DFT results

r²SCAN+rVV10 gives the band of the bend of CH bonded to three Si (2 modes per cell) at the reacting site after the step PH3(g) → PH2* + H* (at the two atoms of one dimer (bare Si and bare C)) on bare Si(001)-2×1 (cell covering 2.4 square nanometres) (remark: the product may have lower forms) a harmonic wave number of the lowest-energy mode in the band of 956 1/cm and a position of the band's highest-lying mode in the harmonic approximation of 971 1/cm.
r²SCAN+rVV10 gives the band of the antisymmetric deformation of CH3 bonded to N (4 modes per cell) at the reacting site after the step N-H* + SiMe2(NMe2)2 → N-SiMe2(NMe2)* + HNMe2 on β-Si3N4(0001) functionalized with NH2 at 6.0/nm² and NH at 6.0/nm² (cell covering 1.5 square nanometres) (remark: such values missed their lab check in r2SCAN+rVV10; the product may have lower forms) a harmonic wave number of the lowest-energy mode in the band of 1462 1/cm, a position of the band's highest-lying mode in the harmonic approximation of 1507 1/cm, a band position in the harmonic approximation with the electric vector perpendicular to the surface of 1503 1/cm and a harmonic frequency for in-plane polarization of 1478 1/cm.
r²SCAN+rVV10 gives the band of the bend of OH bonded to two Al (mixed with the bend of OH bonded to two Al and Mo; the 2nd highest in wavenumber of 4 such; 2 modes per cell) at the reacting site after the step O-H* + MoOCl4 → O-MoOCl3* + HCl on hydroxylated α-Al2O3(0001), with 15.3 bridging OH per nm² (1.4 nm² cell) (remark: such values missed their lab check in r2SCAN+rVV10; the product may have lower forms) a harmonic wave number of the lowest-energy mode in the band of 929 1/cm and a position of the band's highest-lying mode in the harmonic approximation of 933 1/cm.
r²SCAN+rVV10 predicts that the band of the antisymmetric deformation of CH3 bonded to Si (12 modes per cell) on amorphous SiO2 with 4.1 Si-CH3 per nm² (1.5 nm² cell) (remark: such values missed their lab check in r2SCAN+rVV10; one small patch, and a learned potential made the glass) has a harmonic wave number of the lowest-energy mode in the band of 1422 1/cm and a position of the band's highest-lying mode in the harmonic approximation of 1490 1/cm.